compound & symmetry & case & functional & remark & substitution energy E$_{sub}$ [eV] \\
\hline
AlPt$_4$Sc$_2$Si & Amm2, orthorhombic & $\mathrm{Zn_{Pt}}$ center (next to 2 Al, 4 Pt, 4 Sc and 1 Si), 1 out of 24 & HSE & - & 1.50 \\
In$_6$P$_5$As & P$\bar{4}$m2, tetragonal & $\mathrm{C_{P}}$ center (site 2 of 3), 1 out of 10 & HSE & doubtful: it includes the strain energy of another functional's geometry & 3.97 \\
L12 CuAu$_3$ & - & $\mathrm{Ag_{Au}}$ center, 1 out of 24 & r²SCAN & - & -0.02 \\
InCuGe$_2$O$_6$ & R3, rhombohedral & $\mathrm{Cd_{Cu}}$ center, 1 out of 4 & GGA-PBEsol & - & -0.86 \\
AlInMgO$_4$ & Cm, monoclinic & $\mathrm{Si_{Al}}$ center (4-fold site), 1 out of 4 & SevenNet-l3i5 (machine-learned potential) & - & 1.89 \\
cubic antiperovskite Cu$_3$PdN & - & $\mathrm{Pt_{Pd}}$ center, 1 out of 8 & HSE & - & 0.65 \\
MgLa2Zn3In4 & C222 & Ge substituting for In (site 2 of 3), 1 in 12 & r²SCAN & - & 0.30 \\
Mo$_4$V$_3$Ta & Pmmm, orthorhombic & $\mathrm{Ti_{V}}$ center (site 1 of 2), 1 out of 12 & r²SCAN & - & 0.31 \\
AlRbC$_2$O$_6$ & R$\bar{3}$, rhombohedral & $\mathrm{Co_{Al}}$ center, 1 out of 4 & r²SCAN & - & 5.83 \\
Ba$_2$As & I4/mmm, tetragonal & $\mathrm{Pb_{As}}$ center, 1 out of 10 & HSE & - & 1.19 \\
TiCu2Ga & Fm-3m & Pt substituting for Cu, 1 in 16 & mBEEF & doubtful: it includes the strain energy of another functional's geometry & -1.45 \\
TiCoAl & I4mm & Nb substituting for Ti, 1 in 9 & DFT-LDA & doubtful: it includes the strain energy of another functional's geometry & 0.37 \\
GaFeHf$_4$ & P4/mcc, tetragonal & $\mathrm{Pb_{Ga}}$ center, 1 out of 4 & r²SCAN & - & 1.01 \\
Ti2Pd2InGa & P-6m2 & Zr substituting for Ti, 1 in 12 & r²SCAN & - & -0.28 \\
Hf$_2$Ge & I4/mcm, tetragonal & $\mathrm{La_{Hf}}$ center, 1 out of 16 & r²SCAN & - & 1.83 \\
Sc$_4$CSb$_2$ & I4/mmm, tetragonal & $\mathrm{Sn_{Sb}}$ center, 1 out of 10 & BEEF-vdW & doubtful: it includes the strain energy of another functional's geometry & 0.33 \\
Sn$_4$S$_6$SeTe & Cm, monoclinic & $\mathrm{Ga_{Sn}}$ center (next to 5 S and 1 Te), 1 out of 8 & AM05 & doubtful: it includes the strain energy of another functional's geometry & 0.38 \\
PtBa$_2$Si & Amm2, orthorhombic & $\mathrm{Sr_{Ba}}$ center (next to 6 Ba, 3 Pt and 4 Si), 1 out of 16 & HSE & doubtful: it includes the strain energy of another functional's geometry & 0.00 \\
Al$_5$W & P6$_3$22, hexagonal & $\mathrm{Li_{W}}$ center, 1 out of 8 & r2SCAN+SOC & doubtful & 1.66 \\
PtNiCu2Al6 & P3m1 & Ga substituting for Al (site 6 of 6), 1 in 24 & GGA-PBEsol & - & 0.30 \\
SnPt$_3$Sr$_2$ & R$\bar{3}$m, rhombohedral & $\mathrm{K_{Sr}}$ center, 1 out of 8 & vdW-DF-C09 & - & 1.50 \\
C-type Lu$_2$Si$_2$O$_7$ & - & $\mathrm{Rh_{Si}}$ center, 1 out of 6 & r²SCAN & - & 9.41 \\
Al$_8$C$_3$N$_4$ & R$\bar{3}$m, rhombohedral & $\mathrm{Ta_{Al}}$ center (next to 3 C), 1 out of 24 & GGA-PBEsol & - & 0.85 \\
Zr$_5$Ge$_4$ & P6$_3$/mcm, hexagonal & $\mathrm{Nb_{Zr}}$ center (8-fold site), 1 out of 20 & r2SCAN+SOC & - & 0.37 \\